Calculated properties

| formula | space group | theory | plasma energy [eV] | root-mean-square Fermi velocity [×10⁵ m/s] | resistivity–mean free path product (ρλ) [×10⁻¹⁶ Ω m²] | ħω_p,min [eV] | largest principal plasma frequency [eV] | product of resistivity and electron mean free path along the most favourable axis [×10⁻¹⁶ Ω m²] |
|---|---|---|---|---|---|---|---|---|
| Sc-Zr-Zn compound ScZrZn6 | P-6m2 | r2SCAN meta-GGA | 3.97 | 5.34 | 18.5 | 3.90 | 4.12 | 15.2 |
| La-Rh-Cu compound La3RhCu | P2_1/c | r2SCAN meta-GGA | 1.77 | 2.05 | 34.6 | 1.59 | 1.88 | 31.5 |
| copper zinc silicide Cu2ZnSi | R-3m | r2SCAN meta-GGA | 6.53 | 9.10 | 11.1 | 6.07 | 6.75 | 10.5 |
| Sc4Ag3 | I4/mmm | r2SCAN meta-GGA | 3.53 | 4.23 | 18.1 | 2.17 | 4.04 | 13.8 |
| Sc3Co2B2N3 | I4/mmm | r2SCAN meta-GGA | 2.92 | 3.91 | 23.8 | 2.16 | 3.24 | 19.3 |
| Ho-Au compound HoAu3 | Pmmn | r2SCAN meta-GGA | 4.84 | 7.36 | 16.7 | 4.41 | 5.15 | 14.4 |
| MoPd | Pmma | r2SCAN meta-GGA | 5.42 | 4.72 | 8.66 | 3.76 | 7.06 | 5.89 |
| La4PCl5 | C2/m | r2SCAN+rVV10 | 2.05 | 3.50 | 49.1 | 0.69 | 3.36 | 19.6 |